Task: estimate the LDA on r2SCAN+rVV10 geometries result for Ta in place of Hf paired with N in place of O at the 180° domain wall on (010) in polar orthorhombic (Pca21) HfO2 (with the tetragonal pattern kept and the polar layers in register, charge 0, defect at (0, 0, 0) and (0.25, -0.25, 0.25) of the non-polar parent's cell, 3-fold O site, one defect per 53 Å² of wall, wall moving with oxygen staying in its cation tetrahedron) (remark: not checked against measurements; may be far too low, as this method favours a form midway through the step).
Answer: ΔE‡ for motion of the undefected domain wall, same area of wall 0.191 eV

Task: estimate the r2SCAN on r2SCAN+rVV10 geometries result for iron substituting for titanium at the 180-degree domain wall on (110) in tetragonal PbTiO₃ (coherently strained on SrTiO₃, defect in the -1 charge state at (0.5, 0.5, 0.5) of the non-polar reference cell, areal defect density on the wall 1/91 Å⁻²) (remark: not checked against measurements).
Answer: ΔE‡ for motion of the undefected domain wall, same area of wall 0.353 eV

Q: What does HSE06 on r2SCAN+rVV10 geometries give for a proton bonded to O at the 180° domain wall on (110) in polar orthorhombic (Pca2₁) Hf₀.₅Zr₀.₅O₂ (tetragonal pattern reversed, polar layers in register, cation planes ordered alternately along c, charge +1, defect at (0.25, 0.75, 0.25) (non-polar parent cell), 3-fold O site, 1 defect per 74 Å² of wall, wall migration in which O crosses the cation plane) (remark: not checked against measurements; depends on the cell's width)?
A: The ΔE‡ for motion of the undefected domain wall, same area of wall is 0.283 eV.

Task: estimate the r2SCAN+rVV10 result for V_O at the 180° (010) domain wall in orthorhombic Pca2_1 HfO₂ (with the tetragonal pattern kept and the polar layers in register, at -2% biaxial strain across the polar axis, charge +2, defect at (0.25, 0.75, 0.25) of the non-polar parent's cell, 3-fold O site, one defect per 52 Å² of wall, wall moving with oxygen staying in its cation tetrahedron) (remark: not checked against measurements).
Answer: ΔE‡ for motion of the undefected domain wall, same area of wall 0.163 eV

Q: What does HSE06 on r2SCAN+rVV10 geometries give for Mg substituting for Ga at the 180° domain wall on (112̄0) in wurtzite GaN ((11-20) armchair IDB, defect in the -1 charge state, 114 Å² of wall per defect, wall constrained to stay flat while moving) (remark: not checked against measurements)?
A: The ΔE‡ for motion of the undefected domain wall, same area of wall is 2.262 eV.